DFT results

With r²SCAN ΔSCF on r²SCAN+rVV10 geometries, we obtain for a surface Ge atom (bonded to 3 Ge, and to N of the adsorbate; level with the adsorbate-free surface's top heavy atom) beside the adsorbed product of the step Ge-H* + SiMe3(NMe2) → Ge-NMe2* + SiHMe3 on Ge(100)-(2×1), with one H on each dimer atom (coverage 0.78 per nm²) (remark: a 3p hole stands in for the 3d one; the product may have lower forms) a Ge 3d5/2 binding energy (referenced to the vacuum level of the adsorbate-free surface, calibrated to one measured line) of 33.92 eV, a XPS chemical shift of Ge 3d5/2 from the substrate component of 0.27 eV, an initial-state part of BE(Ge 3d5/2) − BE(substrate Ge 3d5/2) of 0.05 eV and a Ge 3d5/2 final-state shift vs. the substrate line of 0.22 eV.